First-principles data

| crystal | space group | case | functional | remark | result |
|---|---|---|---|---|---|
| monoclinic SnGe2Si3N8 | Pm | Sn(i)× defect, 42-atom cell | PBE+D3 | - | computed largest spacing between adjacent energy levels near the Fermi level 1.486 eV; computed ε(lowest unoccupied) − ε(highest occupied) 1.486 eV |
| trigonal NbMoSe2S2 | P3m1 | Va(S)× defect (next to 3 Nb), 24-atom cell, from the pure elements | PET-OMAD-S (machine-learned potential) | doubtful: it includes the strain energy of another functional's geometry | energy of formation 2.85 eV |
| δ-molybdenum mononitride | P63mc | Va(Mo)× defect (site 1 of 2), 32-atom cell | GGA-PBE | - | average outward movement of the atoms coordinating the defect site 0.001 Å; maximum atomic displacement in the host lattice 0.132 Å |
| cubic iridium monosilicide | P213 | (0 0 1) slab, 9.5 Å film | GGA-PBE | doubtful: it includes the strain energy of another functional's geometry | surface formation energy 1.28 J/m² |
| trigonal Pb3HfZrTiO9 | P3m1 | - | WC | - | computed band-gap energy 2.79 eV |
| tetragonal Ta2NbC2Si | I4mm | (1 1 0) slab, 6.6 Å film | GGA-PBE | - | surface formation energy 1.75 J/m² |
| hexagonal TaPbSe2 | P-6m2 | W(Ta) defect, 25% W | GGA-PBE | doubtful | DOS within ~0.4 eV of EF 0.254 states/eV per atom |
| monoclinic Ti2SiGe3 | C2 | (1 0 0) slab, 4.3 Å film | GGA-PBEsol | doubtful: it includes the strain energy of another functional's geometry | surface formation energy 1.42 J/m² |